Calculated properties

We ran HSE06 on the Zr-Ti-Al compound Zr₂TiAl (space group Fm3̄m) and found that its density of electronic states g(E) within roughly 0.2 eV on either side of the Fermi level is 0.545 states/eV per atom, its electron spin polarization in an energy window around E_F is -45.70 % and its maximum site-projected spin moment is 1.874 μB.
We ran PET-OMAD-S (machine-learned potential) on the Sc-Au compound ScAu₅ (space group P4/mmm) and found that its V/N is 17.5 A^3/atom.
We ran RPA@r²SCAN on NaAgIn₂S₂Te₂ (space group C2) and found that its formation enthalpy is -0.68 eV atom⁻¹.
We ran r2SCAN on Sc₂Hf₃N₄ (scandium hafnium nitride) (space group P3̄m1) and found that its a-axis length is 3.200 Å, its c-axis lattice parameter is 12.96 Å, its ρ_calc is 9.847 g/cm3 and its mean nearest-neighbour distance is 2.238 Å.
We ran PET-OMat-S (machine-learned potential) on In₃NAs₂ (space group P3m1) and found that its V/N is 24.8 A^3/atom.
When CsAgF₂ (cesium silver fluoride) (space group R3̄m) is calculated with mTASK, the electron effective mass is 1.30 mₑ.
When Cd₂Al₂S₂Se₃ (space group P3̄m1) is calculated with rVV10, the bulk modulus K is 42 GPa.
We ran PET-OMAD-S (machine-learned potential) on the Pt-Cd-In compound Pt₉CdIn₂ (space group P3̄m1) and found that its V/N is 15.8 A^3/atom.
When Na₄Ag₂Br₃Cl₃ (space group Amm2) is calculated with r2SCAN, the directionally averaged hole effective mass (harmonic mean) is 0.745 mₑ, the highest Γ-point phonon frequency of the simulation cell is 192.0 1/cm and the ΔH_mix relative to Na₂AgCl₃ (I4/mmm) and Na₂AgBr₃ (I4/mmm) is 7.451 meV atom⁻¹.
We ran RS-DDH on Y2ScInN4 (space group Cmmm) (-2% uniaxial strain along [010]) and found that its theoretical E_g is 1.55 eV.
We ran HSE06 on ilmenite-type MnNiO₃ (space group R3̄) (-3% biaxial (0001) strain at constant perpendicular cell length) and found that its mean nearest-neighbour distance is 1.855 Å, its minimum first-shell distance around Mn is 1.831 Å and its longest Mn bond length in the first coordination shell is 1.884 Å.
We ran optB88-vdW on CuInPbTe₃Se (space group P1) and found that its density of electronic states g(E) within roughly 0.2 eV on either side of the Fermi level is 0.260 states/eV per atom.